Within r2SCAN, La2MnTaN5 (Cmc21) is found to have a nearest neighbours (Mn–N) of 1.77 Å, a nearest neighbours (Ta–N) of 1.90 Å and a nearest neighbours (La–N) of 2.52 Å.
Within r2SCAN, Fe3PdP2 (Pmc21) is found to have a largest spin moment within a sphere of 2.69 μB and a best other order less best altermagnet of -108 meV per magnetic atom.
TaFeTe2 (P21/c) was studied in r²SCAN+rVV10, where its log moment slope with log volume equals 0.56 and its hydrostatic bulk modulus equals 32.8 GPa.
Ir2MgY3 (P4/mmm) was studied in r2SCAN, where its colour CIELAB (L*) equals 72, its colour CIELAB (a*) equals 2, its colour CIELAB (b*) equals 6 and its colour CIELAB (C*) equals 6.
Li2HgHF6 (C2/m) was studied in r2SCAN, where its mean Bader charge (Li) equals 0.92 e, its mean Bader charge (Hg) equals 1.62 e, its mean Bader charge (H) equals 0.73 e and its mean Bader charge (F) equals -0.70 e.
SnAg2BaSe2S2 (C2) was studied in r²SCAN+rVV10, where its elastic constant (C46) equals -2.6 GPa.
NbSb (P213) was studied in r2SCAN, where its volume equals 20.1 Å³ per atom.
Within r²SCAN+U+rVV10, MnCd5Br12 (C2/m) is found to have an electrons per atom (filled shells, Cd 4d) of 10, a band centre from the valence band top (filled shells, Cd 4d) of -7.29 eV, an electrons per atom (filled shells, Mn 3d) of 5.2, a band centre from the valence band top (filled shells, Mn 3d) of -3.01 eV, an electrons per atom (filled shells, Br 4p) of 5.6 and a band centre from the valence band top (filled shells, Br 4p) of -1.75 eV.
ScSmGe (I4/mmm) was studied in r2SCAN, where its interband ε2 (3 eV) equals 11 and its interband ε2 (5 eV) equals 9.8.
Within r2SCAN, Au3PdSr2Ge4 (P-4m2) is found to have a quadrupole coupling size (Pd) of 43.0 MHz and a highest NQR line (Pd) of 12.9 MHz.
Within r2SCAN, In6Au3Ba2 (P-62m) is found to have a formation energy of -0.57 eV per atom.
Within r²SCAN+rVV10, LaSbS (P4/nmm) is found to have a shear modulus of 45.0 GPa, a Young's modulus of 112 GPa, a Poisson ratio of 0.25, a density of 6.16 g/cm³, a hydrostatic bulk modulus of 73.2 GPa and a universal anisotropy index of 0.68.